Calculated properties

Q: What does r²SCAN+rVV10 give for InAu$_{2}$BaS$_{4}$ (I222)?
A: The principal EFG component V$_{zz}$ at the Ba site is 1.97 ×10²¹ V/m², the EFG asymmetry (Ba) is 0.60, the absolute value of eQV_zz/h at the barium nucleus is 11.3 MHz, the max. NQR freq. (Ba) is 5.96 MHz, the principal EFG component V$_{zz}$ at the In site is -0.61 ×10²¹ V/m² and the EFG asymmetry (In) is 0.02.

Task: estimate the r2SCAN result for ZnLiNaP$_{2}$O$_{7}$ (C222$_{1}$).
Answer: principal EFG component V$_{zz}$ at the P site 5.81 ×10²¹ V/m² and EFG asymmetry (P) 0.38

Task: estimate the r2SCAN result for RhMgSc$_{3}$ (C2/m).
Answer: principal EFG component V$_{zz}$ at the Mg site 0.35 ×10²¹ V/m², EFG asymmetry (Mg) 0.25, absolute value of eQV_zz/h at the magnesium nucleus 1.71 MHz, max. NQR freq. (Mg) 0.506 MHz, principal EFG component V$_{zz}$ at the Rh site -2.31 ×10²¹ V/m² and EFG asymmetry (Rh) 0.67

Task: estimate the r²SCAN+rVV10 result for UMgBa$_{2}$Se$_{5}$ (Cmc2$_{1}$).
Answer: principal EFG component V$_{zz}$ at the Mg site 2.00 ×10²¹ V/m², EFG asymmetry (Mg) 0.48, absolute value of eQV_zz/h at the magnesium nucleus 9.64 MHz and max. NQR freq. (Mg) 2.78 MHz

Q: What does r2SCAN give for CrFe4Co (P4/mmm)?
A: The principal EFG component V$_{zz}$ at the Cr site is 3.41 ×10²¹ V/m², the EFG asymmetry (Cr) is 0.00, the absolute value of eQV_zz/h at the chromium nucleus is 12.4 MHz, the max. NQR freq. (Cr) is 6.18 MHz and the principal EFG component V$_{zz}$ at the Co site is -0.02 ×10²¹ V/m².

Q: What does r²SCAN+U give for lithium iron(III) pyrophosphate (LiFeP$_{2}$O$_{7}$) (P2$_{1}$)?
A: The principal EFG component V$_{zz}$ at the Li site is 0.16 ×10²¹ V/m², the EFG asymmetry (Li) is 0.57, the absolute value of eQV_zz/h at the lithium nucleus is 0.155 MHz, the max. NQR freq. (Li) is 0.081 MHz, the principal EFG component V$_{zz}$ at the Fe site is 1.81 ×10²¹ V/m² and the EFG asymmetry (Fe) is 0.11.

Q: What does r²SCAN+rVV10 give for AgLuCsTe$_{3}$ (Cmcm)?
A: The principal EFG component V$_{zz}$ at the Cs site is 6.08 ×10²¹ V/m², the EFG asymmetry (Cs) is 0.47, the absolute value of eQV_zz/h at the cesium nucleus is 0.504 MHz, the max. NQR freq. (Cs) is 0.106 MHz, the principal EFG component V$_{zz}$ at the Ag site is -3.58 ×10²¹ V/m² and the EFG asymmetry (Ag) is 0.71.

Q: What does r²SCAN+U give for PuBe$_{2}$TlF$_{8}$ (P$\bar{1}$)?
A: The principal EFG component V$_{zz}$ at the Tl site is 5.89 ×10²¹ V/m², the EFG asymmetry (Tl) is 0.57, the principal EFG component V$_{zz}$ at the Be site is -0.38 ×10²¹ V/m², the EFG asymmetry (Be) is 0.31, the absolute value of eQV_zz/h at the beryllium nucleus is 0.491 MHz and the max. NQR freq. (Be) is 0.249 MHz.